compound	space group	theory	remark	formation energy [eV/atom]
BaAl2H2	P-3m1	DFT-PBEsol	-	-0.38
Ti2VSn	P4/mmm	PET-OMat-S (machine-learned potential)	-	-0.22
Pd2B	Pnnm	RPA@r²SCAN	-	-0.25
Ni3Fe6Si2Ge	Imm2	DFT-HSE06	-	-0.28
PbHgSTe	Pmm2	DFT-HSE06	-	-0.28
K3RbGe2As4	Cm	DFT-HSE06	-	-0.46
Ni2ZnSb	Fm-3m	MS2	doubtful: it includes the strain energy of another functional's geometry	-0.12
AlSe	R3m	PET-OMAD-S (machine-learned potential)	doubtful: it includes the strain energy of another functional's geometry	-0.66
Zn2Mg3O5	R-3m	PBEsol+D3(BJ)	doubtful: it includes the strain energy of another functional's geometry	-2.30
In2Ga5Sb7	I-4m2	DFT-r2SCAN	-	-0.21
Zn2Ir4NbHf	P4/mmm	DFT-r2SCAN	-	-0.67
AgCuMo6	Pm-3	DFT-r2SCAN	-	0.30
CoRuMgSi	F-43m	DFT-PBEsol	-	-0.35
ZrSi3C4	R3m	RPA@r²SCAN	-	-0.13
SeP2O6F2	P-3	SCAN+rVV10	-	-2.00
WFr2OCl5	I4mm	optB86b-vdW	doubtful: it includes the strain energy of another functional's geometry	-1.77
SrZnPtO4	P2/m	DFT-HSE06	-	-1.50
SnHg2GeP4	I-4	SCAN	doubtful: it includes the strain energy of another functional's geometry	0.02
Zr2GaS4	P2/m	DFT-PBEsol	-	-1.34
In6AlAs6P	R3m	BLYP+D3(BJ)	doubtful: it includes the strain energy of another functional's geometry	-0.28
Tl2SCl6	Fm-3m	DFT-PBEsol	-	-0.61
CrRb2F4	I4/mmm	r²SCAN+rVV10	-	-2.91
Pb4SSeTe2	Pmm2	DFT-r2SCAN	-	-0.57
Ni2LaP2	I4/mmm	RPA@r²SCAN	-	-0.97
Fe2BaO6	P-31m	LAK	not the ground state	-1.76
GaTaSeCl4	C2	SevenNet-l3i5 (machine-learned potential)	doubtful: it relaxed to a cell whose proportions differ from the given one's by over 8%	-1.06
Au2IrRu	I-4m2	DFT-HSE06	-	0.50
Rh2RuTi	P4/mmm	DFT-r2SCAN	-	-0.51
MoHf3N	Pm-3m	SevenNet-0 (machine-learned potential)	-	-0.72
TaLi3Se3S	Cm	DFT-r2SCAN	-	-1.23
Ga3In2SbAs4	R3m	DFT-PBEsol	-	-0.17
Al5Pt4Rh	P4/mmm	DFT (LDA)	doubtful: it includes the strain energy of another functional's geometry	-0.95